First-principles data

ZnScAsSe (R3m) | HSE06 | volume: 26.0 Å3/atom
Co2NiSn2 (R3m) | optPBE-vdW | volume: 15.1 Å3/atom
Ti6Al2InN3 (C2/m) | PBEsol | volume: 13.3 Å3/atom
β-Al2TiO5 (Cmcm), -2% uniaxial strain along [001] | PBEsol | volume: 10.1 Å3/atom